Computed values

Within MACE-MPA-0 (machine-learned potential), FeCu2Pt (space group P4/mmm) is found to have a maximum zone-centre phonon frequency ω_max of the modelled cell of 240.8 cm-1.

Sr6ZrO8 (space group Fm-3m) was studied in MACE-MPA-0 (machine-learned potential), where its frequency of the lowest Γ-point optical mode (negative values denote imaginary frequencies) equals 63.14 cm-1.

Within DFT (PBEsol), VPtGe (space group P21/m) ((100) plane strained biaxially by +4.5%, remaining dimensions unchanged) (remark: doubtful: two programs disagree under PBEsol) is found to have an energy relative to the unstrained structure of 71.42 meV atom⁻¹.

InPS2Se2 (space group C2) was studied in N12 (remark: doubtful: it includes the strain energy of another functional's geometry), where its heat of formation equals -0.28 eV per atom.